First-principles data

## Hf3 Rh1 (space group Pm-3n, cubic)
MS-B86bl results
ΔH_f: -0.35 eV/atom

## Ba1 Ca2 O1 P2 Sr1 (space group I4mm, tetragonal)
MACE-MPA-0+D3(BJ) (machine-learned potential) results
ΔH_f: -1.79 eV/atom

## F6 Na1 Ta1 (space group P4_2/mcm, tetragonal)
PET-MAD-S 1.6 (machine-learned potential) results
ΔH_f: -3.48 eV/atom

## Ge1 Hf3 Si3 Zr1 (space group Pm, monoclinic)
PET-OMat-S (machine-learned potential) results
ΔH_f: -0.79 eV/atom

## As2 In2 Sr1 (space group R-3m, rhombohedral)
RPA@r2SCAN results
ΔH_f: -0.73 eV/atom

## Al1 In1 Li1 Sc1 (space group Pmmm, orthorhombic)
RPA@r2SCAN results
ΔH_f: -0.35 eV/atom

## Ba2 Bi1 Pb1 S6 (space group P4/mmm, tetragonal)
SCAN+rVV10 results
remark: doubtful: it includes the strain energy of another functional's geometry
ΔH_f: -0.96 eV/atom

## Mg5Pd4Ni (space group P4/mmm)
HSE results
remark: doubtful: it includes the strain energy of another functional's geometry
ΔH_f: -0.73 eV/atom

## Mo2 S8 Zr1 (space group C2/m, monoclinic)
r2SCAN+D3(BJ) results
ΔH_f: -0.70 eV/atom

## As1 B7 N3 P3 (space group Imm2, orthorhombic)
PET-OMAD-S (machine-learned potential) results
ΔH_f: -0.30 eV/atom

## F1 H5 Rb2 Sn1 (space group I4mm, tetragonal)
GGA-PBEsol results
ΔH_f: -0.52 eV/atom

## C1 Cr2 (space group I4/mcm, tetragonal)
r²SCAN results
ΔH_f: 0.22 eV/atom

## Au1 Cs1 S3 U1 (space group Cmcm, orthorhombic)
TM results
remark: doubtful: it includes the strain energy of another functional's geometry
ΔH_f: -1.17 eV/atom

## Mg3Y3PtAgAl (space group P-6)
r2SCAN-L results
ΔH_f: -0.53 eV/atom

## NbPd2 (space group Immm)
MS-PBEl results
ΔH_f: -0.49 eV/atom

## Co2 Mg1 (space group Fd-3m, cubic)
MACE-MPA-0 (machine-learned potential) results
ΔH_f: -0.02 eV/atom